At the r2SCAN+rVV10 level, Hf3Be5Tl (space group R-3m) shows an E_f of -0.13 eV per atom.

According to r2SCAN meta-GGA, hexagonal TmMg₇B₁₆ (space group P6/mmm, No. 191) has a shear modulus G of 128 GPa and an elastic modulus of 302 GPa.

At the r2SCAN meta-GGA level, monoclinic CuSc₃₁Se₃₂S₁₆(131) (space group C2/m, No. 12) shows a surface formation energy of 0.52 J/m².

According to HSE06 hybrid DFT, tetragonal Si₄P₂S₅ (space group P4₂/mcm, No. 132) (carriers: electrons) has a HSE06 conduction-band effective mass in the light-mass direction of 2.29 m0, a maximum eigenvalue of the electron effective mass tensor at the HSE06 level of 25.25 m0, an assured electron density-of-states effective mass (HSE06) of 3.77 m0, an n-type Fermi surface complexity factor N_v*K* from HSE06 of 1.2, an assured Fermi surface complexity factor for electrons from HSE06 of 1.2 and a minimum same-k energy spacing from the lowest conduction band to the next near the conduction band minimum in HSE06 of 0.00 eV.

According to r2SCAN+rVV10, triclinic Zn₆In₅GaAs₆Te₆ (space group P1, No. 1) has a bulk modulus K of 55 GPa.

At the DFT (PBEsol) level, AlNbTe2 (space group P-3m1) shows a magnetic moment of 0.00 μB/atom.

At the r2SCAN meta-GGA level, orthorhombic AcTh₂Ru₃ (space group Pmmn, No. 59) shows a magnetic moment of 0.00 μB/atom.

At the r2SCAN meta-GGA level, cubic CaGa₂O₄(311) (space group Fd3̄m, No. 227) shows a surface formation energy of 0.94 J/m².

At the r2SCAN meta-GGA level, tetragonal Mg₂TlIn₅Si₂As₂P₈ (space group P4̄2₁m, No. 113) shows a computed lowest direct bandgap of 0.91 eV.

According to r2SCAN meta-GGA, trigonal GeSi(011̄1) (space group P3̄m1, No. 164) has a surface formation energy of 1.25 J/m².

At the HSE06 hybrid DFT level, InSiSe3 (space group R-3) shows a computed lowest direct bandgap of 2.10 eV and a computed band gap including spin-orbit coupling of 1.66 eV.

According to HSE06 hybrid DFT, cubic Li₃N (space group Pm3̄m, No. 221) has a magnetic moment of 0.00 μB/atom.

According to HSE06+D3, rhombohedral Pt₂BP₇F₂₄ (space group R3m, No. 160) has a magnetic moment of 0.00 μB/atom.

According to r2SCAN meta-GGA, tetragonal Nb₄MoC₅ (space group I4/m, No. 87) has a crystallographic density D_x of 7.91 g/cm³, an energy above the convex hull of competing phases of 70 meV per atom, an E_coh per atom of 7.42 eV per atom and an electronic density of states at the Fermi level N(E_F) of 0.39 per eV per atom.

According to r2SCAN meta-GGA, the (311) surface of PdSn2 (space group Cmce) has a surface formation energy of 0.64 J/m².

According to HSE06 hybrid DFT, rhombohedral SrCa₂SnTe₄ (space group R3̄m, No. 166) has a computed band gap of 1.24 eV.